crystal & space group & method & calculated minimum direct energy gap [eV] \\
\hline
Y$_{6}$CrSi$_{2}$S$_{14}$ & P1, no. 1 & HSE06 & 1.73 \\